Simulation summary

Within PBEsol ΔSCF on r2SCAN+rVV10 geometries, a surface O atom (bonded to 2 Al, and to Ru of the adsorbate; accepting an H bond from O; 0.1 Å below the adsorbate-free surface's top heavy atom) beside the adsorbed product of the step O-H* + RuCp2 → O-Ru(C5H5)* + CpH on hydroxylated α-Al2O3(0001), with 15.3 bridging OH per nm² (coverage 0.73 per nm²) (remark: its lab check passed, but had no case like this; the product may have lower forms) is found to have an O 1s core-electron binding energy (CEBE) from the adsorbate-free substrate's vacuum level on a scale anchored to one measured line of 533.16 eV and an oxygen 1s core-electron binding energy shift (ΔCEBE) from the same level in the substrate of -1.18 eV.

HF-mediated Si–N bond scission in the SiCN model cluster Si(CH3)2(NH2)-NHSiH3 in water (3 further explicit waters, etchant at 1 mol/L, associative path) was studied in LC-ωPBE-D3(BJ)/SMD//B3LYP-D4 (remark: this method missed its lab check), where its Gibbs free energy of the reactant complex relative to the separated reactants at 25 °C equals -13.0 kJ mol⁻¹, its Gibbs free energy of the first transition state (Si-F bond formation) relative to the separated reactants at 25 °C equals 6.3 kJ mol⁻¹, its Gibbs free energy of the first intermediate (adduct) relative to the separated reactants at 25 °C equals -24.9 kJ mol⁻¹, its Gibbs free energy change from the separated reactants to the second intermediate, an adduct, at 25 °C equals 25.8 kJ mol⁻¹, its Gibbs free energy of TS3 (Si-N bond cleavage and H transfer) relative to the separated reactants at 25 °C equals 31.6 kJ mol⁻¹ and its ΔG_PC relative to isolated reactants (T = 25 °C) equals -56.3 kJ mol⁻¹.